Calculated properties

At the ωB97M-V//r²SCAN+rVV10 level, the reaction O-[C4H12NSi]* + Hf(OiPr)4 → O-Hf(OiPr)3* + [C4H12NSi]OiPr (Hf(OiPr)4 = tetraisopropoxohafnium) at a full inhibitor layer of bis(dimethylamino)dimethylsilane (bound by SiMe2(NMe2)2 + H* → SiC4H12N* + C2H7N; 2.1 per nm²) on a-SiO2 slab with 4.1 surface OH per nm² (supercell area of 1.45 nm²) (remark: not checked against measurements; an unconfirmed saddle; one patch of a glass that a learned potential made; the slab has a lower form) shows a transition-state level, with the zero of energy at the separated reactants of 0.21 eV and a reaction barrier from the adsorbed state of 1.45 eV.